{"compound": "SiH4* → SiH3* + H* on Si-precovered Co/Si-terminated CoSi(100) (13.7 Si/nm²)", "system": "lateral cell area: 1.17 nm²", "method": "harmonic transition-state theory on RPBE//rev-vdW-DF2", "remark": "the reactant is unbound in this method, so this means little", "log₁₀ of the forward rate constant kf (s⁻¹) at 200 °C": 2.4, "log₁₀ of the forward rate constant kf (s⁻¹) at 300 °C": 3.9, "log₁₀ of the forward rate constant kf (s⁻¹) at 400 °C": 5.0}
{"compound": "CH3CH2I* → CH2CH2I* + H* on Ru(0001) precovered with 2.0 CH2CHCHCH2/nm²", "system": "lateral cell area: 1.02 nm²", "method": "harmonic transition-state theory on r2SCAN+rVV10//rev-vdW-DF2", "remark": "the same calculation in rev-vdW-DF2 missed its lab check on clean surfaces' barriers; the saddle is mainly another motion than the bond's breaking; further bonds break past the saddle", "log₁₀ of the forward rate constant kf (s⁻¹) at 200 °C": 12.1, "log₁₀ of the forward rate constant kf (s⁻¹) at 300 °C": 12.2, "log₁₀ of the forward rate constant kf (s⁻¹) at 400 °C": 12.2}
{"compound": "surface reaction CH2CCH2* → CH2CCH* + H* over η2-CuAl(001) (Al/Cu termination, b < c < a setting)", "method": "harmonic transition-state theory on optB88-vdW//rev-vdW-DF2", "remark": "the same calculation in rev-vdW-DF2 missed its lab check on barriers", "log₁₀ of the forward rate constant kf (s⁻¹) at 200 °C": -3.1, "log₁₀ of the forward rate constant kf (s⁻¹) at 300 °C": -0.2, "log₁₀ of the forward rate constant kf (s⁻¹) at 400 °C": 1.8, "log10 of the reverse rate constant in s⁻¹ at 300 °C, per site at unit coverages": 5.4, "common logarithm of the reaction probability per molecule striking the surface from the gas at 300 °C": 0.0}
{"compound": "splitting of RhCl(CO)2* into RhCl(CO)* and CO* on the (211) face of rhodium with preadsorbed boron at 10.3 × 10¹⁴ cm⁻²", "system": "lateral cell area: 1.07 nm²", "method": "harmonic transition-state theory on rev-vdW-DF2", "remark": "this method missed its lab check on clean surfaces' barriers; it may split as it lands; may be too fast, as any rise to the separated fragments isn't counted", "log₁₀ of the forward rate constant kf (s⁻¹) at 200 °C": 10.7, "log₁₀ of the forward rate constant kf (s⁻¹) at 300 °C": 11.1, "log₁₀ of the forward rate constant kf (s⁻¹) at 400 °C": 11.4}
{"compound": "surface reaction SiF* + H* → HF* + Si* on the Ir(100) surface", "method": "harmonic transition-state theory on RPBE//rev-vdW-DF2", "log10 of the forward rate constant in s⁻¹ at 200 °C, per site at unit coverages": -10.9, "log10 of the forward rate constant in s⁻¹ at 300 °C, per site at unit coverages": -6.7, "log10 of the forward rate constant in s⁻¹ at 400 °C, per site at unit coverages": -3.7, "log10 of the reverse rate constant in s⁻¹ at 300 °C, per site at unit coverages": 8.8}
{"compound": "dissociation of adsorbed CH2NHC into adsorbed CHNHC and H on the Co/Si-terminated CoSi2(110) surface", "method": "harmonic transition-state theory on rev-vdW-DF2", "remark": "this method missed its lab check on barriers", "log₁₀ of the forward rate constant kf (s⁻¹) at 200 °C": 8.8, "log₁₀ of the forward rate constant kf (s⁻¹) at 300 °C": 9.5, "log₁₀ of the forward rate constant kf (s⁻¹) at 400 °C": 10.1, "log10 of the reverse rate constant in s⁻¹ at 300 °C, per site at unit coverages": 9.0}
{"compound": "the reaction Al(CH3)3F* → Al(CH3)2F* + CH3* on Mo(321)", "method": "harmonic transition-state theory on rev-vdW-DF2", "remark": "this method missed its lab check on barriers; a bond is so stretched that an adsorbate may be little more than its pieces", "log₁₀ of the forward rate constant kf (s⁻¹) at 200 °C": 12.7, "log₁₀ of the forward rate constant kf (s⁻¹) at 300 °C": 12.8, "log₁₀ of the forward rate constant kf (s⁻¹) at 400 °C": 12.8}
{"compound": "decomposition of surface-bound AlHF to surface-bound AlH and fluorine adatom on Pt(111)", "method": "harmonic transition-state theory on RPBE//rev-vdW-DF2", "remark": "the saddle has no imaginary mode on a rigid slab", "log₁₀ of the forward rate constant kf (s⁻¹) at 200 °C": -6.5, "log₁₀ of the forward rate constant kf (s⁻¹) at 300 °C": -3.3, "log₁₀ of the forward rate constant kf (s⁻¹) at 400 °C": -1.0, "log10 of the reverse rate constant in s⁻¹ at 300 °C, per site at unit coverages": 10.2}
{"compound": "reaction Al(C2H5)2(Cp)* → Al(C2H5)(Cp)* + C2H5* on Al-terminated NiAl(100)", "method": "harmonic transition-state theory on RPBE//rev-vdW-DF2", "remark": "an adsorbate's ring lies on the surface, and has nearly left its metal", "log₁₀ of the forward rate constant kf (s⁻¹) at 200 °C": 8.5, "log₁₀ of the forward rate constant kf (s⁻¹) at 300 °C": 9.2, "log₁₀ of the forward rate constant kf (s⁻¹) at 400 °C": 9.8, "log10 of the reverse rate constant in s⁻¹ at 300 °C, per site at unit coverages": 3.9}
{"compound": "the reaction CH3CH(CH3)CH3* → CH3CH(CH2)CH3* + H* on Al/Ru-terminated RuAl(110)", "method": "harmonic transition-state theory on RPBE//rev-vdW-DF2", "remark": "the reactant is unbound in this method, so this means little", "log₁₀ of the forward rate constant kf (s⁻¹) at 200 °C": 4.8, "log₁₀ of the forward rate constant kf (s⁻¹) at 300 °C": 6.1, "log₁₀ of the forward rate constant kf (s⁻¹) at 400 °C": 7.1}
{"compound": "reaction MoH2Cp2* + H* → MoH2(Cp)* + CpH* on Mo/N-terminated β-Mo2N(001)", "method": "harmonic transition-state theory on optB88-vdW//rev-vdW-DF2", "remark": "the same calculation in rev-vdW-DF2 missed its lab check on barriers; an adsorbate's ring lies on the surface, and has nearly left its metal; the saddle is only one stage's, and another may be higher; DFT didn't follow the whole path", "log10 of the forward rate constant in s⁻¹ at 200 °C, per site at unit coverages": -2.8, "log10 of the forward rate constant in s⁻¹ at 300 °C, per site at unit coverages": 0.0, "log10 of the forward rate constant in s⁻¹ at 400 °C, per site at unit coverages": 2.0}
{"compound": "CH2CC* dissociation to CHCC* + H* on the (110) face of Al-terminated D0₂₃ (ZrAl3-type) ZrAl3", "method": "harmonic transition-state theory on r2SCAN+rVV10//rev-vdW-DF2", "remark": "the same calculation in rev-vdW-DF2 missed its lab check on barriers", "log₁₀ of the forward rate constant kf (s⁻¹) at 200 °C": 0.8, "log₁₀ of the forward rate constant kf (s⁻¹) at 300 °C": 3.0, "log₁₀ of the forward rate constant kf (s⁻¹) at 400 °C": 4.5}
{"compound": "elementary step SiH2I2* → SiHI2* + H* on the Si termination of tetragonal WSi2(112) at 12.9 nm⁻² O precoverage", "system": "lateral cell area: 1.24 nm²", "method": "harmonic transition-state theory on rev-vdW-DF2", "remark": "this method missed its lab check on clean surfaces' barriers; the surface itself rearranges; it may split as it lands; may include a further rebuilding of the surface", "log₁₀ of the forward rate constant kf (s⁻¹) at 200 °C": -0.5, "log₁₀ of the forward rate constant kf (s⁻¹) at 300 °C": 1.8, "log₁₀ of the forward rate constant kf (s⁻¹) at 400 °C": 3.4}
{"compound": "step MoF5* + SiI3* → MoF4* + SiFI3* on the Mo/Si-terminated (110) facet of tetragonal MoSi2", "method": "harmonic transition-state theory on RPBE//rev-vdW-DF2", "remark": "only an estimate, as no saddle converged; further bonds break past the saddle", "log10 of the forward rate constant in s⁻¹ at 200 °C, per site at unit coverages": 3.3, "log10 of the forward rate constant in s⁻¹ at 300 °C, per site at unit coverages": 5.0, "log10 of the forward rate constant in s⁻¹ at 400 °C, per site at unit coverages": 6.3, "log10 of the reverse rate constant in s⁻¹ at 300 °C, per site at unit coverages": -1.7}
{"compound": "reaction Ni(iPr-dad)2* → Ni(iPr-dad)* + iPr-dad* on Ni/Si-terminated NiSi(111) precovered with 0.6 iPr-dad per nm²", "system": "1.54 nm² cell, iPr-dad: 1,4-diisopropyl-1,4-diazabutadiene", "method": "harmonic transition-state theory on rev-vdW-DF2", "remark": "this method missed its lab check on clean surfaces' barriers; the layer rearranges into a higher form than its reference, and a lower one may exist; DFT didn't follow the whole path; may be too fast, as any rise to the separated fragments isn't counted", "log₁₀ of the forward rate constant kf (s⁻¹) at 200 °C": 8.3, "log₁₀ of the forward rate constant kf (s⁻¹) at 300 °C": 9.2, "log₁₀ of the forward rate constant kf (s⁻¹) at 400 °C": 9.8}
{"compound": "splitting of chemisorbed CH3CHCH2 into adsorbed CH3CHCH and a hydrogen adatom on Si-terminated Mo5Si3(110)", "method": "harmonic transition-state theory on r2SCAN+rVV10//rev-vdW-DF2", "remark": "the same calculation in rev-vdW-DF2 missed its lab check on barriers", "log₁₀ of the forward rate constant kf (s⁻¹) at 200 °C": 5.9, "log₁₀ of the forward rate constant kf (s⁻¹) at 300 °C": 7.1, "log₁₀ of the forward rate constant kf (s⁻¹) at 400 °C": 7.9, "log10 of the reverse rate constant in s⁻¹ at 300 °C, per site at unit coverages": 7.2, "common logarithm of the reaction probability per molecule striking the surface from the gas at 300 °C": 0.0}